Computed values

Formula; Space group; Method; Result
Rb2K2OCl2; I4/mmm; r2SCAN+rVV10; "in-plane (ab) electron effective mass 0.45 m_0; effective mass of electrons along the crystallographic c axis 0.52 m_0"
Ba3Sr3As2P4; P-62m; r2SCAN+rVV10; bulk modulus 44 GPa
Li3AmS3; R-3; r²SCAN; net spin moment 0.86 Bohr magnetons per atom
Na3TbY2Te6; C2/m; r2SCAN+rVV10; "shortest Y–Te distance 3.08 angstrom; shortest Tb–Te distance 3.09 angstrom; shortest Na–Te distance 3.21 angstrom"